Simulation summary

formula, space group, theory, width of the hyperbolic region [eV]
YIr3P, I4mm, r2SCAN, 0.00
Sc6InS4, Cmcm, r2SCAN, 0.00
Ga2Ir3La, "P6/mmm, hexagonal", r2SCAN, 0.00
Sr2AgAu, Amm2, r2SCAN, 0.00
B2HoRu3, "P6/mmm, hexagonal", r2SCAN, 0.09
LaPdSb2, "P4/nmm, tetragonal", r2SCAN+rVV10, 0.00
Mg2PtZn, Cmcm, r2SCAN, 0.00
B2Eu3Pt7, "R-3m, rhombohedral", r2SCAN, 0.00
RhHg2, P4/mmm, r2SCAN, 0.00
Pd8Sn, "I4/mmm, tetragonal", r2SCAN, 0.00
Cu3La, "Pnma, orthorhombic", r2SCAN, 0.00
MnPt5Si, "P4/mmm, tetragonal", r2SCAN, 0.00